r2SCAN+D3(BJ) run on Ga4Se3S [P-6m2] finished: formation energy per atom = -0.71 eV atom⁻¹